Computed values

A Cl atom (in Cl3W; bonded to W, and to Ru of the surface) of reacted WCl5 (split into Cl3W (on Al and Ru) and 2 × Cl (on Al and Ru)) on clean RuAl(110) (coverage = 1.00/nm2) was studied in RPBE ΔSCF on r2SCAN+rVV10 geometries (remark: its lab check passed, but had no case like this; other products may be lower), where its Cl 2p3/2 binding energy (referenced to the Fermi level, calibrated to one measured line) equals 198.73 eV. Within HSE06 ΔSCF on r2SCAN+rVV10 geometries, a surface Cl atom (bonded to Hf of the adsorbate; 2.7 Å above the adsorbate-free surface's top heavy atom) beside reacted HfBr4 (split into Br3ClHf (with Cl from the slab, with no bond to the surface) and Br (on Si)) on Cl-covered Si(100)-p(2×1) with all dimers doubly occupied (one Cl per dimer Si) (coverage = 0.85/nm2) (remark: its lab check passed, but had no case like this; other products may be lower) is found to have a Cl 2p3/2 core-level binding energy (CLBE, from the surface's pre-adsorption vacuum level, aligned to one measured peak) of 204.81 eV. Within PBEsol ΔSCF on r2SCAN+rVV10 geometries, a Cl atom (in Cl3MoO; bonded to Mo) of reacted MoOCl4 (split into Cl3MoO (on Ir) and Cl (on Ir)) on bare Ir(111) (coverage 0.98 per nm²) (remark: its lab check passed, but had no case like this; other products may be lower; a charge-transfer final state, so the main line may lie higher) is found to have a Cl 2p3/2 binding energy (referenced to the Fermi level, calibrated to one measured line) of 198.07 eV. Within PBEsol ΔSCF on r2SCAN+rVV10 geometries, a Cl atom (bonded to 2 Zn of the surface) of reacted HfCl4 (split into Cl3Hf (on F, O and Zn) and Cl (on Zn)) on fluorinated wurtzite ZnO(10-10), with 11.9 F per nm² (coverage 0.75 per nm²) (remark: its lab check passed, but had no case like this; the surface is metastable, as it has a lower form; other products may be lower) is found to have a Cl 2p3/2 core-level binding energy (CLBE, from the surface's pre-adsorption vacuum level, aligned to one measured peak) of 205.45 eV. Within HSE06 ΔSCF on r2SCAN+rVV10 geometries, a Cl atom (in BCl2; bonded to B; Cl-B 1.84 Å) of reacted BCl3 (split into BCl2 (on O) and Cl (on Al)) on a-Al₂O₃ (7.2 F/nm²) (coverage = 0.90/nm2) (remark: its lab check passed, but had no case like this; one small patch, and a learned potential made the glass; the surface is metastable, as it has a lower form; other products may be lower) is found to have a Cl 2p3/2 core-level binding energy (CLBE, from the surface's pre-adsorption vacuum level, aligned to one measured peak) of 206.04 eV. Within r2SCAN ΔSCF on r2SCAN+rVV10 geometries, a Cl atom (bonded to Si) of intact adsorbed SiHCl3 on clean NiSi(010) (Pnma setting, b the shortest axis) (coverage = 0.89/nm2) (remark: its lab check passed, but had no case like this; the thin slab distorts; the surface is metastable, as it has a lower form; at best metastable, as a reacted form is lower) is found to have a Cl 2p3/2 binding energy (referenced to the Fermi level, calibrated to one measured line) of 199.22 eV. Within r2SCAN ΔSCF on r2SCAN+rVV10 geometries, a Cl atom (bonded to Zr; one of 4 alike) of intact adsorbed ZrCl4 on dried amorphous SiO2, with strained, exposed Si and 1.4 free OH per nm² (coverage 0.69 per nm²) (remark: its lab check passed, but had no case like this; one small patch, and a learned potential made the glass; the surface is metastable, as it has a lower form; at best metastable, as a reacted form is lower) is found to have a Cl 2p3/2 core-level binding energy (CLBE, from the surface's pre-adsorption vacuum level, aligned to one measured peak) of 204.69 eV. Within RPBE ΔSCF on r2SCAN+rVV10 geometries, a Cl atom (bonded to Ta; Cl-Ta 2.26 Å; one of 2 alike) of intact adsorbed TaCl5 on O-covered Mo(110) (0.50 ML, threefold sites, 2×1) (coverage = 0.89/nm2) (remark: its lab check passed, but had no case like this; at best metastable, as a reacted form is lower) is found to have a Cl 2p3/2 binding energy (referenced to the Fermi level, calibrated to one measured line) of 198.93 eV. Within RPBE ΔSCF on r2SCAN+rVV10 geometries, a Cl atom (in Cl3Mo; bonded to Mo, and to Si of the surface; one of 3 alike) of reacted MoCl5 (split into Cl3Mo (on Co and Si), Cl (on Co and Si) and Cl (on Si)) on bare CoSi₂(111) slab whose topmost trilayer is Si–Co–Si (coverage = 0.91/nm2) (remark: its lab check passed, but had no case like this; other products may be lower) is found to have a Cl 2p3/2 binding energy (referenced to the Fermi level, calibrated to one measured line) of 198.56 eV. A Cl atom (in ClZn; bonded to Zn) of reacted ZnCl2 (split into ClZn (on Cu) and Cl (on Cu)) on bare Cu(111) slab (coverage = 1.14/nm2) was studied in RPBE ΔSCF on r2SCAN+rVV10 geometries (remark: its lab check passed, but had no case like this; other products may be lower; a charge-transfer final state, so the main line may lie higher), where its Cl 2p3/2 binding energy (referenced to the Fermi level, calibrated to one measured line) equals 197.80 eV. A Cl atom (in Cl2Hf; bonded to Hf, and to Zr of the surface) of the adsorbed product of the step HfCl3* → HfCl2* + Cl* (earlier: HfCl4 dissociates at its bond to Cl) on pristine monoclinic ZrO₂(-111) (coverage = 0.75/nm2) was studied in PBEsol ΔSCF on r2SCAN+rVV10 geometries (remark: its lab check passed, but had no case like this; the product may have lower forms), where its Cl 2p3/2 core-level binding energy (CLBE, from the surface's pre-adsorption vacuum level, aligned to one measured peak) equals 204.01 eV. Within HSE06 ΔSCF on r2SCAN+rVV10 geometries, a Cl atom (bonded to Hf of the surface; accepting an H bond from O) of reacted Si(nPr)Cl3 (split into C3H7Cl2Si (on Hf and O) and Cl (on Hf)) on hydroxylated m-HfO₂(-111) with terminal and bridging OH coverages of 2.3 and 2.3 nm⁻² (coverage = 0.76/nm2) (remark: its lab check passed, but had no case like this; other products may be lower) is found to have a Cl 2p3/2 core-level binding energy (CLBE, from the surface's pre-adsorption vacuum level, aligned to one measured peak) of 202.82 eV.